Computed values

Within GGA-PBEsol, an isolated Mo adatom on H-covered Si(111) (H bound 1:1 to the top-layer Si atoms) (including any reaction with the surface) (remark: the same calculation in r2SCAN+rVV10 missed its lab check; it reacts with the surface, and a lower structure may well be missing) is found to have a binding energy against the free atom (positive if bound) of 4.39 eV.
Within GGA-PBEsol, a single Ag adatom on TiN(111), with a full layer of O in the places of the next N (unreacted with the surface) (remark: the same calculation in r2SCAN+rVV10 missed its lab check; an idealized termination) is found to have a binding energy against the free atom (positive if bound) of 1.10 eV.
Within HSE06+D3(BJ)//r2SCAN+rVV10, a single Mo adatom on monolayer MoS2 (unreacted with the surface) (remark: the same calculation in r2SCAN+rVV10 missed its lab check) is found to have a binding energy against the free atom (positive if bound) of 1.47 eV.